DFT (r2SCAN) predicts that Sr₃As₄(100) surface in No. 43 (remark: perhaps lowered by a distortion) has an E_surf of 0.56 J/m^2.
r2SCAN+rVV10 predicts that a (101̄0)-oriented surface of sulphur (S) in No. 154 has an E_surf of 0.16 J/m^2.